In the lab, GaAs (F-43m) shows a defect level below the conduction band of 0.006 eV (for Se, simple donor). In the lab, GaAs (zincblende, F-43m) shows a defect level below the conduction band of 0.0059 eV (for Se, donor).
Task: estimate the DD-RSH-CAM + a hydrogenic model with r2SCAN's band mass result for Se substituting for As in zinc-blende gallium monoarsenide (F-43m, cubic) (remark: spin-orbit coupling matters here, and is left out; this method missed its lab check).
Answer: transition level above valence band (+1/0) 1.57 eV and transition level below conduction band (+1/0) 0.00 eV